Computed values

HSE06-D3(BJ)//r2SCAN+rVV10 gives the reaction SiH3* + H* → SiH2* + H2(g) (elimination from an adsorbed fragment; the group's H leaves with the other site's H) at the two atoms of one dimer (Ge-SiH3 and Ge-H) on otherwise H-passivated Ge(001)-2×1 surface (2.56 nm² cell) (remark: not checked against measurements; a structure isn't fully relaxed; the path's product lies well above the lowest) an energy of reaction to the separated products of 2.38 eV and a desorption energy of the gaseous product of 0.05 eV. HSE06 on r2SCAN geometries predicts that an O atom (bonded to 1 In, 2 Ga and 1 Zn; 2.86 Å from the defect) at interstitial H (charge -1; as H on metal; nearest metals Ga at 1.6 Å, Zn at 1.8 Å, Zn at 2.9 Å, Ga at 3.1 Å and Zn at 3.5 Å) in amorphous form of InGaZnO4 (remark: such values missed their lab check; a learned potential made the glass; usually not the lowest form at this charge; includes a lasting rearrangement of the glass) has a ¹⁷O C_Q of -2.52 MHz. HSE06 on r2SCAN+rVV10 geometries gives a free-standing (101) film of 4 cation layers cut from polar orthorhombic (Pca21) HfO2 (polar axis c, with 1 × (F⁻ added on the positive face and O replaced by F on the negative face) per 36 Å² cell) (remark: not checked against measurements; the k-mesh can miss a band edge) an electron affinity from the bulk CBM at the positive polar surface of 1.98 eV and an electron affinity of the P− face measured from the bulk EC of 2.68 eV. DFT (r2SCAN) gives polar orthorhombic HfO2 (space group 29) with cation-site Mg at 3.12% and compensating O vacancies on 1.56% of the O sublattice ((111) film at -1% biaxial strain, one quasi-random Hf31MgO63 cell, uniform polarization reversal through the tetragonal structure) (remark: the same calculation in r2SCAN+rVV10 missed its lab check; real films switch at far lower fields) an intrinsic coercive field from the maximum slope of the switching path, forward of 15.5 MV/cm and a homogeneous-switching coercive field from the path's steepest slope, backward of 13.8 MV/cm. ωB97M-V//ωB97X-D3(BJ) predicts that the gas-phase dissociative ionization e⁻ + Si(OMe)2(OtBu) → Si(OMe)(OtBu)⁺ + OCH3 + 2 e⁻ (remark: not checked against measurements) has a reaction threshold energy from thermochemistry at 0 K of 10.91 eV. ωB97M(2)//PBE0-D3(BJ) predicts that the gas-phase reaction Al(dmap)I2 → Al(CH3NCH2CH(CH3)O)I2 + CH3 (dmap: 1-dimethylamino-2-propoxide) (remark: not checked against measurements) has a 298 K enthalpy of reaction of 337.3 kJ mol⁻¹. LAK on r2SCAN geometries gives InAs (F-43m) with Te on 3.7% of the As sites (6.6×10²⁰ cm⁻³) (periodic array of neutral dopants, at the undoped r2SCAN+rVV10 lattice, no spin-orbit coupling) (remark: not checked against measurements) a rigid-band Fermi level above the CBM of the pristine host at the same electron density of 1.214 eV and a rigid-band density of states at the Fermi level of the undoped host at the same electron concentration of 3.6e+21 per eV per cm³. DFT (r2SCAN) predicts that Rh_Zr in polar orthorhombic zirconia has a Rh–O nearest-neighbour bond length for charge +3 of 1.86 Å, a magnitude of the Rh displacement from its lattice site for defect charge +3 of 0.12 Å, a Rh–O nearest-neighbour bond length for charge +2 of 1.86 Å, a magnitude of the Rh displacement from its lattice site for defect charge +2 of 0.34 Å, a Rh–O nearest-neighbour bond length for charge -1 of 2.02 Å and a magnitude of the Rh displacement from its lattice site for defect charge -1 of 0.36 Å. r2SCAN+rVV10 predicts that GdAlO3 crystallized in a perovskite lattice (stress-free, space group Pnma) (remark: not checked against measurements) has an effective number of neighbours coordinating aluminum of 6, a maximum displacement of aluminum atoms from their ideal sites of 0.00 Å and a maximum displacement of oxygen atoms from their ideal sites of 0.41 Å. r2SCAN+rVV10 predicts that w-Al0.75Sc0.25N with 8.33% P on the anion sublattice (stress-free, one quasi-random Al36Sc12P4N44 cell, single domain) has a clamped-ion piezoelectric stress constant e33 of -0.46 C/m2, an e33 (internal-strain contribution) of 2.64 C/m2 and an unrelaxed-ion elastic constant C33 of 377 GPa. ωB97M-V//ωB97X-D3(BJ) predicts that the reaction PtS(g) → Pt(g) + S(g) (remark: not checked against measurements; includes a large, rough spin-orbit shift; a ground state's spin is unsure) has a D_0 of 3.70 eV. transition-state theory on CCSD(T)//PBE0-D3(BJ) predicts that the gas-phase reaction CuCp + H2O → Cu(OH) + CpH (remark: not checked against measurements; the saddle lies below the separated products; a large T1 diagnostic; the barrier from the reactants' complex may be much higher) has a log10 of the pseudo-first-order rate coefficient (s⁻¹) at 200 °C under 100 Pa of the co-reactant of -1.9, a log10 of the pseudo-first-order rate coefficient (s⁻¹) at 300 °C under 100 Pa of the co-reactant of -0.2 and a log10 of the pseudo-first-order rate coefficient (s⁻¹) at 400 °C under 100 Pa of the co-reactant of 1.0.